First-principles data

Calculations on P-segregated Cu(111)/3C-SiC(-1-1-1) coincidence interface, C-terminated (one solute atom per 0.72 nm², matched at 13:9 surface cells, rotated by 13.9°, SiC strained by -1.4% and -1.4%) with r2SCAN (remark: this method missed its lab check; an idealized interface, with no sites tried inside the SiC) yield a Rice-Wang embrittlement energy per solute atom, signed negative for embrittlers and positive for cohesion enhancers, solute ending up on the Cu fracture surface of -0.14 eV and a change in work of separation per unit area (solute on the Cu fracture surface) of -0.03 J m-2. With HSE06 ΔSCF on r²SCAN geometries, we obtain for an O atom (of a hydroxyl; neighbours In at 2.27 Å (which has 5 O), In at 2.28 Å (5 O), In at 2.29 Å (6 O); H at 0.967 Å; 0.97 Å from the defect) at interstitial H (charge +1; as a hydroxyl; nearest metals In at 2.5 Å, Ga at 2.6 Å, In at 2.7 Å, In at 2.7 Å and In at 2.7 Å) in amorphous oxide with a metal composition of In:Ga:Zn = 3:1:1 (remark: a learned potential made the glass; without the cell's charged background, about 0.2 eV higher per unit of positive charge) an oxygen 1s core-level binding energy minus its mean value in the film without defects of 1.85 eV. With r²SCAN+rVV10, we obtain for an N atom (bonded to N and O, and to 2 W of the surface) of intact adsorbed N2O on adsorbate-free W(110) (coverage 0.88 per nm²) (remark: at best metastable, as a reacted form is lower) a bonded N–N distance of 1.39 Å, a N–O bond length of 1.44 Å, a shortest adsorbate–surface N–W distance of 2.11 Å, a largest N(adsorbate)–W(surface) bond distance of 2.17 Å and a height z (z = 0 at the top heavy atom of the adsorbate-free surface) of 1.5 Å. With HISS, we obtain for the C_i–N_Si center in diamond cubic Si (net spin 1 μB at charge 0 and 0 μB at charge -1) (remark: such values missed their lab check) a FWHM at 0 K of the luminescence from hole capture by a centre of charge -1 of 0.20 eV. Calculations on a C atom (bonded to O, and to N and Ga of the surface) of intact adsorbed CO on bare GaN(10-10) (coverage 1.01 per nm²) with r²SCAN+rVV10 yield a C–O bond length of 1.19 Å, a d(C–N_surf) of 1.38 Å, a d(C–Ga_surf) of 2.00 Å and a height z (z = 0 at the top heavy atom of the adsorbate-free surface) of 1.2 Å. Calculations on ZnTe (F-43m) with Sb on 6.25% of the Te sites (1.1×10²¹ cm⁻³) (periodic array of neutral dopants, at the undoped r2SCAN+rVV10 lattice, no spin-orbit coupling) with r2SCAN (remark: not checked against measurements) yield a depth of the Fermi level below the VBM (pristine host, same hole density, compensating jellium) of 0.250 eV. With r²SCAN-D4/SMD//B3LYP-D4, we obtain for breaking of the Ge–O bond of cluster Ge(GeH3)2(OH)–OGeH3 (model of the native oxide on germanium) by HCl in water (3 further explicit waters, etchant at 1 mol/L, its parts already together, associative path) (remark: this method missed its lab check; in ωB97M-V/SMD it lies below a neighboring minimum, so is no barrier from that side) a G_rel(TS2) at 25 °C (Ge–O bond rupture, isolated reactants = 0) of 12.8 kJ mol⁻¹. Calculations on an In atom (bonded to 6 O; 2.74 Å from the defect) at interstitial H (charge +1; as a hydroxyl; nearest metals Ga at 2.5 Å, Ga at 2.5 Å, Zn at 2.6 Å, In at 2.7 Å and In at 2.7 Å) in amorphous oxide with a metal composition of In:Ga:Zn = 2:1:2 with HSE06 on r²SCAN geometries (remark: such values missed their lab check, which had only other elements; a learned potential made the glass; includes a lasting rearrangement of the glass) yield a ¹¹⁵In quadrupole coupling C_Q (eQV_zz/h) of -214 MHz. With LAK on r²SCAN geometries, we obtain for a Ga atom (bonded to 4 O; 3.77 Å from the defect) at an O vacancy (charge +2; the missing O was bonded to 2 Ga and 2 Zn; nearest metals Ga at 1.8 Å, Ga at 2.0 Å, Zn at 2.1 Å, Zn at 2.6 Å and Zn at 3.4 Å) in amorphous oxide of Ga and Zn in the atomic ratio 1:1 (remark: such values missed their lab check; a learned potential made the glass) a ⁷¹Ga QCC (C_Q) of 15.0 MHz. Calculations on Ca migration by the interstitial mechanism in CuAu-I ordered InGaAs2 (P-4m2) (an ordered alloy, path: the lowest for long-range travel within one plane, charge +2) with r2SCAN (remark: a rival form or path lies close; not checked against measurements) yield an E_m(ΔV/V_0 = -1.5%, hydrostatic strain) of 1.277 eV, an E_m(ΔV/V_0 = +1.5%, hydrostatic strain) of 1.196 eV, a migration energy at -2% biaxial strain in the (001) plane of 1.292 eV, a migration energy at +2% biaxial strain in the (001) plane of 1.159 eV, an E_m under uniaxial stress along [100] (tetragonal axes) at -1% strain, most favourable orientation of 1.216 eV and an E_m under uniaxial stress along [100] (tetragonal axes) at +1% strain, most favourable orientation of 1.184 eV. Calculations on Ag_C in C (Fd-3m) (charge +1, spin 1, about C3v symmetry, nucleus: C with 4 C at 1.52 to 1.55 Å, 2.27 Å from the atom with the most spin, mean of 6 alike) with PBEsol on HSE06 geometries yield an isotropic ¹³C hyperfine coupling constant of 15.1 MHz, a dipolar part of the ¹³C hyperfine interaction, (A∥ − A_iso)/2 of 2.29 MHz and a Voronoi atomic spin population ρ of 0.035 electrons. With optB88-vdW//rev-vdW-DF2, we obtain for H2 adsorbed on a silicon-terminated Mo3Si(110) slab precovered with 14.8 oxygen atoms per nm² (1.35 nm² cell) (remark: the same calculation in rev-vdW-DF2 missed its lab check on clean surfaces; the surface itself rearranges; the layer rearranges into a lower form than its reference) a chemisorption or physisorption energy (negative if bound) of -0.09 eV. With RPBE//rev-vdW-DF2, we obtain for CH/η2-CuAl(001) (Al/Cu-terminated, b < c < a setting) (1.23 nm² cell) (remark: not checked against measurements) an average formation energy per adsorbed species at 0.8 per square nanometre, relative to CH4 and H2 in the gas phase of 1.68 eV and an average formation energy per adsorbed species at 4.1 per square nanometre, relative to CH4 and H2 in the gas phase of 1.72 eV. With r2SCAN, we obtain for V_O with added H near the a-ZrO2/a-Al2O3 interface (0.1 Å into the amorphous Al2O3 from interface 1) (remark: one site in one model; not checked against measurements) an E_b(H) at constant q = -1 (vs. free H atom, E_b > 0 means bound) of 3.29 eV. With HSE06, we obtain for the Cl_O defect in a-In-Ga-Zn-O with a cation ratio of In:Ga:Zn = 3:2:1 (at an O site originally bonded to Ga at 1.89 Å, Zn at 1.94 Å, In at 2.18 Å, In at 2.49 Å) (remark: a learned potential made the glass; not checked against measurements; one site in one model; includes a lasting rearrangement of the glass) a Fermi level, counted upwards from the conduction band minimum, at which the ion takes two electrons and parts into a neutral O vacancy and a distant ion (charge +1) of 0.74 eV. With r²SCAN+rVV10, we obtain for an isolated Al adatom on clean m-HfO2(-111) a distance to the closest O atom at the energetically most favorable site of 1.91 Å, a vertical adatom height in the most favourable adsorption site, referenced to the clean surface's outermost atom of 0.82 Å, a Bader charge at the most stable site of 0.88 e and an unsigned Hirshfeld spin moment of the adatom in its ground-state adsorption site of 0.52 μB. Calculations on the reaction Ru(C6H6)(tmm)* → Ru(cyclo[CCHCHCHCHCH])(tmm)* + H* on Ru(0001) precovered with 3.1 tmm per nm² (1.59 nm² cell, tmm: trimethylenemethane) with harmonic transition-state theory on RPBE//rev-vdW-DF2 (remark: the barrier may be too high, as the path starts above the reactants' lowest state; may be too fast, as any rise to the separated fragments isn't counted) yield a log10 of the reactive sticking probability at 300 °C, assuming no blocking by the layer of -38.0. Calculations on a Zn atom (bonded to 4 O; 3.62 Å from the defect) at interstitial H (charge -1; as H on metal; nearest metals Ga at 1.7 Å, In at 1.9 Å, In at 2.3 Å, Zn at 3.2 Å and Ga at 3.5 Å) in amorphous In-Ga-Zn oxide (In:Ga:Zn = 3:1:2) with HSE06 on r²SCAN geometries (remark: such values missed their lab check; a learned potential made the glass; usually not the lowest form at this charge) yield a ⁶⁷Zn quadrupole coupling constant (C_Q) of -15.5 MHz. With rev-vdW-DF2, we obtain for substitutional Ni on the Si site 0.5 Å below the Si/Ti-terminated C54-TiSi2(131) surface (axes a < b < c, Ni relaxes off the site) (remark: metastable, as a structure with a displaced host atom lies lower) a height h of Ni above the top atoms of the bare surface of -0.53 Å, an off-site displacement of Ni of 1.29 Å, a shortest Ni–Si distance of 2.20 Å, a shortest Ni–Ti distance of 2.55 Å, a QTAIM charge of Ni of -0.87 e and a maximum displacement of the host atoms of 0.39 Å. With r²SCAN with semicore states, we obtain for an O atom (bonded to 2 In and 1 Ga at 1.86 to 2.17 Å) in amorphous oxide with a metal composition of In:Ga:Zn = 2:3:1 (defect-free, quenched sample 7) (remark: such values missed their lab check; a learned potential made the glass) a C_Q(¹⁷O) of 4.53 MHz. With RPBE//rev-vdW-DF2, we obtain for the surface reaction H2O* → OH* + H* over Ir(211) in the presence of 1.6 adsorbed acac groups per nm² (1.82 nm² cell, acac: acetylacetonate) (remark: the layer has a lower arrangement that the search missed; counts from the reactant's rearranged layer; the top may be too high, as its layer is in a higher form than the reactant's; the search may have missed a lower arrangement of the layer; any barrier to entering the layer is left out) an E_a,app (from the gas-phase reactant) of 0.73 eV. With RPBE//rev-vdW-DF2, we obtain for the surface reaction RhO(chd)(ads) → RhO(ads) + chd(ads) on Rh(100) (chd: 1,3-cyclohexadiene) an activation energy from the adsorbed reactant of 0.59 eV. With HISS, we obtain for a Ge dangling bond (backed by two Si and one Ge) with N in place of the Ge near the interface of SiO2 on relaxed Si0.25Ge0.75(001) (1.4 Å into the Si0.25Ge0.75 from interface 1) (remark: one site in one model; one charge is only metastable; the same calculation in HSE06 missed its lab check) an ε(+2/+1) − E_VBM, Si0.25Ge0.75 of -0.35 eV, an ε(+2/0) − E_VBM, Si0.25Ge0.75 of -0.87 eV, an ε(+1/0) − E_VBM, Si0.25Ge0.75 of -1.39 eV, an ε(0/-1) − E_VBM, Si0.25Ge0.75 of 1.21 eV, an ε(0/-2) − E_VBM, Si0.25Ge0.75 of 1.23 eV and an ε(-1/-2) − E_VBM, Si0.25Ge0.75 of 1.25 eV. With r²SCAN+rVV10, we obtain for Hf0.5Zr0.5O2:Gd,F (P21/c monoclinic) with 12.5% cation-site Gd and 6.25% anion-site F (stress-free, one quasi-random Hf14Zr14Gd4O60F4 cell) (remark: not checked against measurements) a short lattice constant of the pseudocubic cell of 5.181 Å, a pseudocubic lattice parameter b_pc, with a_pc ≤ b_pc ≤ c_pc of 5.238 Å and a length of the longest pseudocubic cell edge of 5.331 Å. With rev-vdW-DF2, we obtain for the band of the C-H stretch of CH bonded to two C and Ru (5 modes per cell) at the reacting site before the step O-Ru(C5H5)* + H2O → O-Ru(OH)* + CpH (earlier: RuCp2 binds at O-H and loses Cp as CpH) on low-cristobalite SiO2(101) (single-silanol coverage: 4.9 nm⁻²) (1.6 nm² cell) a mean internuclear distance r of the bonds taking part in the stretch of 1.090 Å. With G0W0@ωB97X-D3(BJ)//ωB97X-D3(BJ), we obtain for gaseous GaCl3(PH3) (name: trichloro(phosphine)gallium) a binding energy of the occupied level numbered 1 from the HOMO, degenerate sets counted once of 11.2 eV. With r²SCAN with semicore states, we obtain for an O atom (bonded to 1 In and 2 Ga at 1.85 to 2.17 Å) in amorphous oxide of In and Ga in the atomic ratio 1:1 (defect-free, quenched sample 6) (remark: such values missed their lab check; a learned potential made the glass) a C_Q(¹⁷O) of 3.86 MHz. Calculations on the Zn_Al–Ga_Al center in w-AlN (charge 0, spin 1/2, about Cs symmetry, nucleus: N with 4 Al at 1.89 to 1.90 Å, 2.92 Å from the atom with the most spin, mean of 2 alike) with HSE06 yield a ¹⁴N principal hyperfine coupling constant (smallest in magnitude) of 0.04 MHz, a principal component of A(¹⁴N) with the second-largest magnitude of 0.07 MHz, a principal ¹⁴N hyperfine coupling constant of largest magnitude of 7.51 MHz and a core spin-polarisation contribution to the ¹⁴N Fermi contact term of -2.37 MHz. With PBEsol on r²SCAN geometries, we obtain for Sn_Rh in RhSi (Pnma) (rich limits set by the pure elements or spontaneous vacancies, ignoring other compounds) (remark: not checked against measurements) a dissolution energy of Sn from bulk Sn (Rh-rich) of 3.47 eV and a dissolution energy of Sn from bulk Sn (Si-rich) of 1.70 eV. Calculations on the gas-phase ion-pair formation e⁻ + Ge(MeCp)2 → Ge(MeCp)⁺ + MeCp⁻ + e⁻ with B2GP-PLYP-D3(BJ)//ωB97X-D3(BJ) (remark: not checked against measurements) yield a thermochemical onset at 0 K of 6.07 eV. With harmonic transition-state theory on RPBE//rev-vdW-DF2, we obtain for the elementary step H2O* → OH* + H* at the Si/Ti-terminated (0001) surface of Ti5Si3 (remark: the program warned about an electronic state) a log10 k_fwd (s⁻¹) at 200 °C of 8.8, a log10 k_fwd (s⁻¹) at 300 °C of 9.4, a log10 k_fwd (s⁻¹) at 400 °C of 9.8, a log10 of the reverse rate constant in s⁻¹ at 300 °C, per site at unit coverages of -11.4 and a log10 of the reactive sticking coefficient at 300 °C of -1.8. Calculations on an Al atom (bonded to 2 C and Cl, and to O of the surface) of intact adsorbed AlMe2Cl on bare, unpassivated (-111) surface of the monoclinic polymorph of ZrO2 (coverage 0.75 per nm²) with r²SCAN+rVV10 yield a minimum bond distance r_min(Al–C) of 1.94 Å, a maximum bond distance r_max(Al–C) of 2.01 Å, an Al–Cl bond length of 2.30 Å, a d(Al–O_surf) of 1.76 Å and a height z (z = 0 at the top heavy atom of the adsorbate-free surface) of 1.6 Å.